Simulation summary

According to DFT-HSE06, the La(Hf)–Ta(Hf) complex in monoclinic HfO2 has a pair binding energy for (La(Hf)-Ta(Hf))^{+1} formed from La(Hf)^{0} + Ta(Hf)^{+1} (positive if bound) of 0.19 eV, a pair binding energy for (La(Hf)-Ta(Hf))^{0} formed from La(Hf)^{-1} + Ta(Hf)^{+1} (positive if bound) of 0.34 eV, a pair binding energy for (La(Hf)-Ta(Hf))^{-1} formed from La(Hf)^{-1} + Ta(Hf)^{0} (positive if bound) of 0.14 eV and a pair binding energy for (La(Hf)-Ta(Hf))^{-2} formed from La(Hf)^{-1} + Ta(Hf)^{-1} (positive if bound) of -0.05 eV.

At the DFT-r2SCAN level, the V(O)–H(i) complex in monoclinic ZrO2 (space group P2_1/c) (remark: the atom fills the vacancy) shows a pair binding energy for (V(O)-H(i))^{+1} formed from V(O)^{0} + H(i)^{+1} (positive if bound) of 2.76 eV and a pair binding energy for (V(O)-H(i))^{0} formed from V(O)^{+1} + H(i)^{-1} (positive if bound) of 1.82 eV.